ferropseudobrookite (ferrous dititanate) by r2SCAN+U (remark: not an altermagnet) => maximum spin polarization of the current over all directions 0.00 %, maximal altermagnetic spin-splitting energy 0.00 eV, average AM spin splitting 0.000 eV
magnesium telluride (Fm3̄m, No. 225) by r2SCAN+rVV10 => incompressibility 52 GPa
NdRhIn₂ (Cmcm, No. 63), (170) face by GGA-PBEsol => surface energy per unit area 1.07 J m-2
Sc₄SnS₂ (Cmcm, No. 63), (130) face by r2SCAN meta-GGA => surface energy per unit area 0.83 J m-2
V6CoNi (Pm-3) by r2SCAN meta-GGA => atomic volume 12.4 Å³/atom
LiCu₂TaSe₄ (P4̄2m, No. 111) by HSE06 hybrid DFT => calculated energy gap 2.35 eV
Rb₂K₅O₂Br₃ (I4/mmm, No. 139) by r2SCAN meta-GGA => atomic volume 30.9 Å³/atom
MnGa₂ (P1̄, No. 2), (210) face by r2SCAN meta-GGA => surface energy per unit area 0.94 J m-2